Calculations on BaK2Mo2O8 [#166] (+2% uniaxial strain along [1-100]) with r2SCAN yield an average volume per atom of 17.3 Å³ per atom.
Calculations on Ge2Ru2SrY [#99] with LAK yield an average volume per atom of 22.4 Å³ per atom.